Calculations on a surface Ni atom (bonded to 4 Si, and to 2 C of the adsorbate; 0.1 Å above the adsorbate-free surface's top heavy atom) beside intact adsorbed RuCp2 on pristine (010) facet of Pnma NiSi (smallest lattice constant b) (coverage 0.89 × 10¹⁴ cm⁻²) with RPBE ΔSCF on r2SCAN+rVV10 geometries (remark: its lab check passed, but had no case like this; the thin slab distorts; the surface is metastable, as it has a lower form; partly dissociated, with a bond stretched by over 18%) yield a Ni 2p3/2 BE shift from the substrate signal of -0.72 eV.

With RPBE//rev-vdW-DF2, we obtain for the reaction W(cyclo[CCHCHCHCHCH])* → W* + cyclo[CCHCHCHCHCH]* on Si-terminated tetragonal WSi2(112) precovered with 14.5 Si per nm² (periodic surface cell of 1.24 square nanometres) (remark: this method puts whole depositions too far uphill; the surface itself rearranges; the layer rearranges into a higher form than its reference, and a lower one may exist; an adsorbed state may be short-lived; the layer rearranges into a lower form than its reference; the search may have missed a lower arrangement of the layer) a reaction energy at infinite separation of the adsorbed species of -0.63 eV.

With transition-state theory on rev-vdW-DF2//r2SCAN+rVV10, we obtain for the etch step (*Si)(*SiH)SiCl2 + HCl(g) → (*Si)SiCl3 + *SiH2 (HCl breaking the Si-Si chain bond; once the site has reacted with 1 HCl) on Si(110) with a monolayer of H (one on each outermost Si atom) (lateral cell size: 1.25 nm²) (remark: r2SCAN+rVV10 missed its lab check on barriers) a log₁₀[k(25 °C)/s⁻¹] for reaction from the adsorbed complex of -13.7 and a log₁₀[k(250 °C)/s⁻¹] for reaction from the adsorbed complex of -2.9.

Calculations on the reaction Si-CH3 + HBr → Si-Br + CH4 of one molecule with one Si-CH3 bond in organosilicate glass (SiCOH) with one methyl group to each Si (modelled as Si22C22O33H66) (at one 1.84 Å bond picked as typical, with the attacked Si bonded to 3 O and 1 C, and the leaving C to 3 H and 1 Si at angles of 109°, 112° and 112° to the bond) with r2SCAN+rVV10 (remark: this method missed its lab check on reaction energies; the glass is a bond-switching model) yield a reaction energy (relative to the gas-phase molecule and pristine glass, by-product in the gas phase, negative if exothermic) of -1.02 eV.

With r2SCAN ΔSCF on r2SCAN+rVV10 geometries, we obtain for a surface Al atom (bonded to 4 O; 1.9 Å below the adsorbate-free surface's top heavy atom) beside the adsorbed product of the step SiCl3* → SiCl2* + Cl* (earlier: Si2Cl6 dissociates at its bond to SiCl3; SiCl3 = trichlorosilyl) on clean (0001) face of Al2O3 in the alpha phase (coverage 0.73 × 10¹⁴ cm⁻²) (remark: its lab check passed, but had no case like this; the product may have lower forms) an Al 2p3/2 BE shift from the substrate signal of 1.14 eV, an initial-state component of the Al 2p3/2 binding energy shift with respect to the substrate line of 1.04 eV and a core-hole screening contribution to the Al 2p3/2 BE shift relative to the substrate signal of 0.10 eV.

With HSE06 ΔSCF on r2SCAN+rVV10 geometries, we obtain for a C atom (in CH3O; bonded to 3 H and O) of the adsorbed product of the step OH* + MeOH → OMe* + H2O on hydroxylated anatase TiO2(001) surface (4.7 terminal OH/nm²) (coverage 0.78 × 10¹⁴ cm⁻²) (remark: the real surface's full reconstruction is left out; the product may have lower forms) a binding energy Eb of the carbon 1s level with respect to the vacuum level of the surface without adsorbates (calibrated to one measured line) of 291.70 eV.

Calculations on the reaction O-H* + O-Ga(NMe2)2* → (O)2Ga(NMe2)* + HNMe2 (later ligand exchange; following O-H* + Ga(NMe2)3 → O-Ga(NMe2)2* + HNMe2; the grafted Ga is bonded to one O and one OH of the surface) on amorphous SiO2 with 4.1 OH per nm² (1.45 nm² cell) with HSE06-D3(BJ)//r2SCAN+rVV10 (remark: one patch of a glass that a learned potential made; the starting surface has a lower form) yield a vacuum-aligned lowest empty level of the slab after reaction and purge of any gaseous product of -1.97 eV.

Calculations on a Cl atom (bonded to Si) of intact adsorbed SiMeCl3 on pristine molybdenum (110) substrate (coverage 0.89 × 10¹⁴ cm⁻²) with r2SCAN ΔSCF on r2SCAN+rVV10 geometries (remark: not checked against measurements; at best metastable, as a reacted form is lower) yield an initial-state part of the Cl 2p3/2 shift (relative to Cl bonded to Si in gaseous SiMeCl3, after adding the adsorbate-free surface's work function) of 1.15 eV.